DFT results

crystal, case, functional, remark, result
OH-terminated α-Al₂O₃(11̄02) with 4.1 terminal OH nm⁻² and 4.1 bridging OH nm⁻², "band of the bend of OH bonded to Al (one mode per cell) at the reacting site before the step O-H* + SiMe3(NMe2) → O-SiMe3* + HNMe2, in-plane cell area of 1.2 nm²", GGA-PBEsol, "not checked against measurements; rough, from few k-points", sum of the two in-plane components of the infrared intensity per cell 150 km/mol
OH-terminated amorphous SiO₂ (4.1 OH nm⁻²), "band of the rock of CH3 bonded to N (mixed with the antisymmetric deformation of CH3 bonded to N; the highest in wavenumber of 3 such; one mode per cell) at the reacting site before the step O-H* + (O)2Hf(C5H5)(NMe2)* → (O)3Hf(C5H5)* + HNMe2 (earlier: HfCp(NMe2)3 binds at O-H and loses NMe2 as HNMe2, then the grafted group loses NMe2 as HNMe2 to another O-H), in-plane cell area of 1.5 nm²", rev-vdW-DF2, "not checked against measurements; one small patch, and a learned potential made the glass", out-of-plane IR intensity per cell 0.6 km/mol
OH-terminated amorphous InGaZnO₄ (6.9 OH nm⁻²), "band of the O-H stretch of OH bonded to Ga and In (one mode per cell) at the reacting site before the step O-H* + SiH3(NiPr2) → O-SiH3* + HNiPr2, in-plane cell area of 1.2 nm²", r2SCAN+rVV10, "not checked against measurements; one small patch, and a learned potential made the glass", out-of-plane IR intensity per cell 14 km/mol
pristine Mo(110) slab, "band of the symmetric Mo-N stretch of NH2 bonded to two Mo (2 modes per cell) at the reacting site after the step N2H4 → NH2* + NH2* (N2H4 dissociates at its N-N bond), in-plane cell area of 1.1 nm²", GGA-PBEsol, not checked against measurements; the product may have lower forms, out-of-plane IR intensity per cell 1.1 km/mol
hydroxylated (1̄11) surface of monoclinic HfO₂ with 2.3 terminal OH/nm² and 2.3 bridging OH/nm², "band of the Si-N stretch of N bonded to two C, Hf and Si (mixed with the symmetric Si-C stretch of CH3 bonded to Si; one mode per cell) at the reacting site after the step O-H* + SiMe2(NMe2)2 → O-SiMe2(NMe2)* + HNMe2, in-plane cell area of 1.3 nm²", r2SCAN+rVV10, not checked against measurements; the product may have lower forms, out-of-plane IR intensity per cell 12 km/mol
pristine Ru(0001) slab, "band of the skeletal bend at CH bonded to two C and Ru (mixed with the bend of CH bonded to two C and Ru; skeletal bend at Ru bonded to two C and 9 Ru; the 2nd highest in wavenumber of 3 such; one mode per cell) at the reacting site after the step RuCp2 → Ru(C5H5)* + C5H5*, in-plane cell area of 1.0 nm²", r2SCAN+rVV10, not checked against measurements; the product may have lower forms, out-of-plane IR intensity per cell 0.0 km/mol
β-Si₃N₄(101̄0) with 4.5 NH₂/nm² and 4.5 NH/nm², "band of the antisymmetric Hf-N stretch of N bonded to two C and Hf (mixed with the rock of CH3 bonded to N; one mode per cell) at the reacting site after the step N-H* + Hf(NMe2)4 → N-Hf(NMe2)3* + HNMe2, in-plane cell area of 1.3 nm²", r2SCAN+rVV10, "not checked against measurements; the product may have lower forms; less sure, as it couples to atoms that were held", out-of-plane IR intensity per cell 0.0 km/mol
pristine Si(001)(2×1), "band of the antisymmetric deformation of CH3 bonded to Si (2 modes per cell) at the reacting site after the step SiH3CH3(g) → SiH2CH3* + H* (at neighbouring atoms of two dimers in one row (bare Ge and bare Ge)), in-plane cell area of 2.4 nm²", r2SCAN+rVV10, not checked against measurements; the product may have lower forms, out-of-plane IR intensity per cell 0.1 km/mol
clean p(2×2)-reconstructed Ge(100) surface with asymmetric dimers, "band of the symmetric C-H stretch of CH3 bonded to Si (3 modes per cell) at the reacting site after the step SiMe3(NMe2) → SiMe3* + NMe2*, in-plane cell area of 1.3 nm²", GGA-PBEsol, "not checked against measurements; the product may have lower forms; rough, from few k-points", sum of the two in-plane components of the infrared intensity per cell 23 km/mol
pristine Ir(111) slab, "band of the rock of CH2 bonded to C and Ir (mixed with the rock of CH3 bonded to C; one mode per cell) at the reacting site before the step Et* + H* → C2H6 (earlier: C2H6 dissociates at a bond to H), in-plane cell area of 1.0 nm²", r2SCAN+rVV10, not checked against measurements, out-of-plane IR intensity per cell 0.0 km/mol